Formula; System; Functional; Remark; Change in adsorption energy relative to the clean surface (positive = weaker binding) [eV]
NH3 on Ru(0001) in the presence of preadsorbed EtCp (1.9 ligands/nm²); A = 1.59 nm²; optB88-vdW//rev-vdW-DF2; "the same calculation in rev-vdW-DF2 missed its lab check on clean surfaces; the clean surface's cell may differ in width"; 0.37